DFT results

## interstitial O near the interface of amorphous ZrO2 on amorphous Al2O3, 1.2 Å into the amorphous Al2O3 from interface 2, bonded to 1 Al + 1 O + 1 Zr at charge 0, bonded to 2 Al + 1 Zr at charge -2
HISS results
remark: one site in one model; a metastable level in HSE06; the defect moves or rebonds away from this site; not converged with the cell's size; its depth differs with its charge; the same calculation in HSE06 missed its lab check
thermodynamic transition level ε(-1/-2) relative to the valence band maximum of amorphous ZrO2: 2.14 eV

## V_O near the a-ZrO2/a-SiO2 interface, 0.6 Å into the amorphous ZrO2 from interface 2, at a site bonded to 1 Si + 2 Zr
TASK results
remark: one site in one model; the glass itself may hold the carrier; includes a wider rearrangement of the stack; not converged with the cell's size; the same calculation in HSE06 missed its lab check
thermodynamic transition level ε(0/-1) relative to the valence band maximum of amorphous ZrO2: 4.37 eV
thermodynamic transition level ε(-1/-2) relative to the valence band maximum of amorphous ZrO2: 4.20 eV